Calculated properties

Within r²SCAN+D4, KLiMgO2 in C2/m, #12 (remark: doubtful) is found to have a hole mass (harmonic mean over directions) of 2.849 m_e.
Within r²SCAN, BaPb2Br3I3 in P-6 is found to have a hole mass (harmonic mean over directions) of 0.780 m_e, a shear modulus (Hill average) of 12.73 GPa, a Young's modulus (Hill average) of 33.86 GPa, a highest zone-centre vibration of the computed cell of 130.8 cm⁻¹, a Poisson's ratio (Hill average) of 0.330 and a longitudinal speed of sound in a polycrystal of 2.820 km/s.
Li4Sr4Bi3Sb in I4mm, #107 was studied in r²SCAN, where its hole mass (harmonic mean over directions) equals 0.236 m_e, its shear modulus (Hill average) equals 23.85 GPa, its Young's modulus (Hill average) equals 57.55 GPa, its energy of mixing from LiSrBi and LiSrSb in the P4/nmm structure equals 1.207 meV/atom, its Poisson's ratio (Hill average) equals 0.206 and its longitudinal speed of sound in a polycrystal equals 3.464 km/s.
Ca2BiSbO7 in Imma was studied in r²SCAN (remark: doubtful), where its hole mass (harmonic mean over directions) equals 1.877 m_e.